Computed values

1. PdIr (P-6m2, no. 187), 1/1 SL: RPBE electronic density of states near the Fermi level (within about 0.4 eV) 1.698 states/eV per atom
2. Al2SbAs (Pca21, no. 29), 2/2 SL: PBE+D3(BJ) ΔEf -0.2 eV/atom
3. TaNbMo2S8 (Pm), 1 + 1 superlattice: r2SCAN (remark: doubtful: it includes the strain energy of another functional's geometry) ΔEf -1.1 eV/atom
4. K4BrClI2 (P21/m, no. 11), 2/2 SL: LDA electron band mass 0.34 mₑ